Computed values

Task: estimate the PBEsol result for trigonal SnMgSeO6 in P312, no. 149 (remark: doubtful).
Answer: harmonic average of the effective mass of holes over crystal directions 3.771 m_0

Task: estimate the HSE06 result for triclinic ordered Mg0.5Hg0.5SnAs1.5P0.5 in P1, no. 1.
Answer: ΔEf -0.23 eV atom⁻¹